Compound  Case  Method  Remark  Result
the reaction Co(tmeda)(C2H4)Cl* → Co(tmeda)Cl* + C2H4* on Al/Co-terminated CoAl(110)  tmeda: tetramethylethylenediamine  harmonic transition-state theory on optB88-vdW//rev-vdW-DF2  the same calculation in rev-vdW-DF2 missed its lab check on barriers  log10 of the reverse reaction rate per site in s⁻¹ at unit coverages and 300 °C 3.7
the reaction Ni(acac)2* → Ni(acac)* + acac* on Ni/Si-terminated NiSi(111)  acac: acetylacetonate  harmonic transition-state theory on RPBE//rev-vdW-DF2  DFT didn't follow the whole path  log10 of the reverse reaction rate per site in s⁻¹ at unit coverages and 300 °C -10.1; log10 of the probability of reaction per surface impingement from the gas at 300 °C -9.7
conversion of Si₃H₈* + F* into SiH₃SiH₂SiH₂* + HF* on the Si-terminated IrSi(011) slab (bulk cell with b < a < c)  -  harmonic transition-state theory on r2SCAN+rVV10//rev-vdW-DF2  the same calculation in rev-vdW-DF2 missed its lab check on barriers; an adsorbate has partly split  log10 of the reverse reaction rate per site in s⁻¹ at unit coverages and 300 °C -5.5
TiCpCl3 dechlorination (TiCpCl3* + AlH₃* → TiCpCl2* + AlH₃Cl*) on the Al termination of γ-TiAl(110)  -  harmonic transition-state theory on rev-vdW-DF2  this method missed its lab check on barriers; a bond is so stretched that an adsorbate may be little more than its pieces; the path may rise further; only an estimate, as no saddle converged; further bonds break past the saddle  log10 of the reverse reaction rate per site in s⁻¹ at unit coverages and 300 °C -1.9
PH₂* dissociation to PH* and H* on the Mo/N termination of β-Mo₂N(001)  -  harmonic transition-state theory on rev-vdW-DF2  this method missed its lab check on barriers; the program warned about an electronic state; the saddle is mainly another motion than the bond's breaking  log10 of the reverse reaction rate per site in s⁻¹ at unit coverages and 300 °C 1.4
the reaction cyclo[CH(CH2CH3)CH2CH2CH2CH2CH2]* → cyclo[C(CH2CH3)CH2CH2CH2CH2CH2]* + H* on Mo(111)  -  harmonic transition-state theory on RPBE//rev-vdW-DF2  -  log10 of the reverse reaction rate per site in s⁻¹ at unit coverages and 300 °C 8.7; log10 of the probability of reaction per surface impingement from the gas at 300 °C -14.5
reaction Ti(N(CH3)2)4* → Ti(N(CH3)2)3* + N(CH3)2* on Si-terminated C54-TiSi2(111) precovered with 8.8 Si per nm²  1.82 nm² cell  harmonic transition-state theory on RPBE//rev-vdW-DF2  the surface itself rearranges; the barrier may be far too high, as the path may not begin at the reactant's lowest pose; the search may have missed a lower arrangement of the layer; DFT didn't follow the whole path  log10 of the reverse reaction rate per site in s⁻¹ at unit coverages and 300 °C 8.8
the reaction Al(N(CH3)2)2* + RuCl2(CO)3* → Al(N(CH3)2)2Cl* + RuCl(CO)3* on Al-terminated RuAl(100)  -  harmonic transition-state theory on optB88-vdW//rev-vdW-DF2  the same calculation in rev-vdW-DF2 missed its lab check on barriers; close to its periodic image, so may depend on the cell's size; a lower path, on which other bonds change too, may exist  log10 of the reverse reaction rate per site in s⁻¹ at unit coverages and 300 °C 2.0